Simulation summary

According to MACE-MPA-0+D3(BJ) (machine-learned potential), the (11-20) surface of Cd2PCl in P3m1 (8.6 Å film) has a surface energy σ of 0.28 J/m2.
According to PET-OMat-S (machine-learned potential), a (001)-oriented surface of orthorhombic CrB (8.7 Å film) has a surface energy σ of 3.88 J/m2.
At the SevenNet-0 (machine-learned potential) level, a (101)-oriented surface of CuO in No. 131 (12.6 Å film) shows a surface energy σ of 0.60 J/m2.
At the r²SCAN+D3(BJ) level, a (001)-oriented surface of rock-salt BaO (8.4 Å film) shows a surface energy σ of 0.56 J/m2.
According to PET-OMat-S (machine-learned potential), a (110)-oriented surface of VPtNi in No. 44 (10.8 Å film) has a surface energy σ of 2.05 J/m2.
According to GGA-PBEsol, the (010) surface of ZrTiNiSi3 in Amm2 (3.7 Å film) has a surface energy σ of 1.79 J/m2.
At the LDA (VWN) level, a (110)-oriented surface of FeCo$_{3}$ in No. 47 (8.0 Å film) (remark: doubtful: it includes the strain energy of another functional's geometry) shows a surface energy σ of 2.75 J/m2.
At the SevenNet-0 (machine-learned potential) level, a (10$\bar{1}$0)-oriented surface of Ti$_{2}$InN$_{3}$ in No. 164 (8.0 Å film) shows a surface energy σ of 1.16 J/m2.
At the r²SCAN+D3(BJ) level, the (001) surface of PbF2 in P41212 (8.0 Å film) (remark: doubtful: it includes the strain energy of another functional's geometry) shows a surface energy σ of 0.44 J/m2.
At the GGA-PBE level, a (11$\bar{2}$0)-oriented surface of ordered AlAs$_{0.5}$Sb$_{0.5}$ in No. 160 (6.3 Å film) shows a surface energy σ of 0.60 J/m2.
At the GGA-PBE level, a (10$\bar{1}$1)-oriented surface of Ti$_{3}$O$_{2}$ in No. 167 (6.3 Å film) (remark: doubtful: it includes the strain energy of another functional's geometry) shows a surface energy σ of 1.68 J/m2.
At the GGA-PBEsol level, a (10$\bar{1}$0)-oriented surface of NiAs-type CrSb in No. 194 (3.5 Å film) (remark: doubtful: it includes the strain energy of another functional's geometry) shows a surface energy σ of 1.15 J/m2.
According to r²SCAN+D3(BJ)-ATM, the (010) surface of SrCaZn4P4 in C2/m (6.0 Å film) has a surface energy σ of 0.98 J/m2.
According to r²SCAN, the (001) surface of YB12 in Fm-3m (3.7 Å film) (remark: doubtful: it includes the strain energy of another functional's geometry) has a surface energy σ of 3.70 J/m2.
According to DFT-LDA, a (11$\bar{2}$0)-oriented surface of NiAgIn in No. 156 (4.4 Å film) (remark: doubtful: it includes the strain energy of another functional's geometry) has a surface energy σ of 1.36 J/m2.
According to PW91, a (110)-oriented surface of delta-TiN (10.4 Å film) (remark: doubtful: it includes the strain energy of another functional's geometry) has a surface energy σ of 2.68 J/m2.